According to r2SCAN meta-GGA, gallium phosphide (space group F4̄3m) (in tension along [111], other stresses relaxed) (remark: on a k-mesh that may miss the band edges) has a computed Eg at 12.5% strain in tension of 0.68 eV, a computed Eg at 15% strain in tension of 0.53 eV and a computed Eg at 17.5% strain in tension of 0.54 eV.
According to r2SCAN meta-GGA, hydrogen interstitial (H_i) in amorphous In-Zn oxide with In:Zn = 1:5 (charge -1, with H bonded to Zn at 1.71 Å, In at 1.90 Å, and 2.39 Å from the nearest O) (remark: a learned potential made the glass; this method's wavenumbers just missed their lab check) has a highest hydrogen mode frequency, harmonic of 1435 1/cm and a Bader net charge on hydrogen of -0.43 e.